Simulation summary

Compound  Symmetry  Functional  R2SCAN gap with the coupling [eV]
Ba2Ca(BO3)2  R-3m, rhombohedral  r²SCAN + SOC  5.03
sulvanite-type Cu3VSe4  -  r²SCAN + SOC  0.97